Simulation summary

When the band of the C-H stretch of CH3 bonded to C (the higher in wavenumber of 2 such; 2 modes per cell) at the reacting site after the step SiH3(NiPr2) → SiH3* + NiPr2* on clean Ru(0001) (supercell cross-section 1.0 nm²) is calculated with DFT-PBEsol (remark: not checked against measurements; the product may have lower forms), the infrared intensity (per cell, field normal to the surface) is 20 km/mol.
We ran LAK on r2SCAN geometries on an O atom (bonded to 2 In and 1 Ga at 1.85 to 2.12 Å) in amorphous indium gallium zinc oxide with an atomic ratio of In:Ga:Zn = 3:1:1 (defect-free quenched configuration #6) (remark: such values missed their lab check; a learned potential made the glass) and found that its quadrupole coupling C_Q of ¹⁷O is 4.79 MHz.
When Ti-doped Zn2SnO4 (P4122), 6.25% Ti_Zn, 1.5×10²¹ cm⁻³ (ordered neutral dopants, site CN = 6 (O neighbors), undoped-host lattice (r2SCAN), site sym. 2, w/o SOC) is calculated with HSE06 on r2SCAN geometries (remark: not checked against measurements; unreliable, as the coarse k-mesh may polarize the carriers falsely), the magnetic moment per dopant is 1.01 μB, the magnetic moment on Ti is 0.88 μB and the magnetic moment on Ti's neighbors is -0.02 μB.
We ran RPBE//r2SCAN+rVV10 on the reaction Al* + 3 F* + 2 H2O(g) → Al vacancy + AlF(OH)2(g) + 2 HF(g) at a top Al atom (originally bonded to 6 F) on sixfold-coordinated site on the α-AlF3 (01-12) surface (1.92 nm^2 surface supercell) (remark: r2SCAN+rVV10 missed its lab check on which materials etch) and found that its overall reaction energy per atom removed is 4.27 eV.
When Ru-doped Σ9 (221)[1-10] symmetric tilt grain boundary of fcc Ir (most compressed Ir substitutional site, solute coverage 1/0.89 nm⁻²) is calculated with DFT (r2SCAN) (remark: this method missed its lab check), the segregation energy from a substitutional site in bulk Ir (negative if bound) is 0.00 eV.
When the band of the symmetric Si-H stretch of SiH2 bonded to two Si (one mode per cell) at the reacting site after the step Si2H6(g) → Si2H5* + H* (at two neighbouring top atoms (bare Si and bare Si)) on Si(111) surface with all other sites capped by H (supercell cross-section 1.2 nm²) is calculated with r2SCAN+rVV10 (remark: the product may have lower forms), the mean length of the stretching bonds is 1.491 Å and the Cartesian force constant between the bond's two atoms (along the bond) is 16.1 eV/Å².
When the aqueous process that converts H2O2 + Y(OH)2(OHf(OH)3)(H2O) to Hf(OH)3(OOH) + Y(OH)3(H2O) (1 M in pure H2O, no dissociation, no explicit solvent waters) is calculated with DLPNO-CCSD(T)/CBS//B3LYP-D4 plus ωB97M-V/SMD solvation (remark: checked against only a few measurements), the Gibbs energy of reaction at 25 °C is 11.9 kJ/mol.
We ran rev-vdW-DF2 on the decomposition of N(CH3)2* to CH3NCH2* + H* over aluminum-terminated Al3Ta(110) with preadsorbed oxygen (8.6 atoms/nm²) (cell cross-section 1.4 nm^2) (remark: this method missed its lab check on clean surfaces' barriers; the surface itself rearranges; the layer rearranges into a lower form than its reference; the layer has a lower arrangement that the search missed; counts from the reactant's rearranged layer; the search may have missed a lower arrangement of the layer) and found that its activation barrier from the adsorbed reactant is 1.64 eV.